Simulation summary

We ran r²SCAN on Al2Ga4La3 (space group C2/m, No. 12) and found that its interband part of Im ε(ω) at a photon energy of 3 eV is 14 and its interband part of Im ε(ω) at a photon energy of 5 eV is 9.2.
When Al16Zn13 (space group I-43m, No. 217) is calculated with r²SCAN, the interband part of Im ε(ω) at a photon energy of 3 eV is 6.6 and the interband part of Im ε(ω) at a photon energy of 5 eV is 1.2.
When Sc2Dy3S7 (space group C2/m, No. 12) is calculated with r²SCAN, the interband part of Im ε(ω) at a photon energy of 0.5 eV is 4.0, the interband part of Im ε(ω) at a photon energy of 0.75 eV is 3.6, the interband part of Im ε(ω) at a photon energy of 1 eV is 4.2, the interband part of Im ε(ω) at a photon energy of 1.25 eV is 4.2, the interband part of Im ε(ω) at a photon energy of 1.5 eV is 3.0 and the interband part of Im ε(ω) at a photon energy of 2 eV is 0.54.
When Al3Y5 (space group I4/mcm, No. 140) is calculated with r²SCAN, the interband part of Im ε(ω) at a photon energy of 0.5 eV is 50, the interband part of Im ε(ω) at a photon energy of 0.75 eV is 44, the interband part of Im ε(ω) at a photon energy of 1 eV is 39, the interband part of Im ε(ω) at a photon energy of 1.25 eV is 31, the interband part of Im ε(ω) at a photon energy of 1.5 eV is 22 and the interband part of Im ε(ω) at a photon energy of 2 eV is 16.
We ran r²SCAN on Pt5TlP (space group P4/mmm) and found that its interband part of Im ε(ω) at a photon energy of 0.5 eV is 12, its interband part of Im ε(ω) at a photon energy of 0.75 eV is 24, its interband part of Im ε(ω) at a photon energy of 1 eV is 54, its interband part of Im ε(ω) at a photon energy of 1.25 eV is 41, its interband part of Im ε(ω) at a photon energy of 1.5 eV is 35 and its interband part of Im ε(ω) at a photon energy of 2 eV is 29.
We ran r²SCAN on Al4TiZr (space group F-43m, No. 216) and found that its interband part of Im ε(ω) at a photon energy of 0.5 eV is 63, its interband part of Im ε(ω) at a photon energy of 0.75 eV is 45, its interband part of Im ε(ω) at a photon energy of 1 eV is 35, its interband part of Im ε(ω) at a photon energy of 1.25 eV is 33, its interband part of Im ε(ω) at a photon energy of 1.5 eV is 32 and its interband part of Im ε(ω) at a photon energy of 2 eV is 26.
When Mg4InGa3 (space group P4/mmm) is calculated with r²SCAN, the interband part of Im ε(ω) at a photon energy of 0.5 eV is 94, the interband part of Im ε(ω) at a photon energy of 0.75 eV is 23, the interband part of Im ε(ω) at a photon energy of 1 eV is 10, the interband part of Im ε(ω) at a photon energy of 1.25 eV is 5.2, the interband part of Im ε(ω) at a photon energy of 1.5 eV is 2.9 and the interband part of Im ε(ω) at a photon energy of 2 eV is 1.2.
We ran r²SCAN on BiNi2S (space group I-42d, No. 122) and found that its interband part of Im ε(ω) at a photon energy of 3 eV is 12 and its interband part of Im ε(ω) at a photon energy of 5 eV is 5.9.
We ran r²SCAN on Ga2In2Pd3 (space group Immm, No. 71) and found that its interband part of Im ε(ω) at a photon energy of 3 eV is 11 and its interband part of Im ε(ω) at a photon energy of 5 eV is 7.3.
When PdIr2Mg3La3 (space group P-62m, No. 189) is calculated with r²SCAN, the interband part of Im ε(ω) at a photon energy of 3 eV is 13 and the interband part of Im ε(ω) at a photon energy of 5 eV is 7.0.
When Ga2Ir2La (space group P4/nmm, No. 129) is calculated with r²SCAN, the interband part of Im ε(ω) at a photon energy of 3 eV is 15 and the interband part of Im ε(ω) at a photon energy of 5 eV is 7.4.
When Ga5PtY3 (space group P-62m, No. 189) is calculated with r²SCAN, the interband part of Im ε(ω) at a photon energy of 3 eV is 19 and the interband part of Im ε(ω) at a photon energy of 5 eV is 9.1.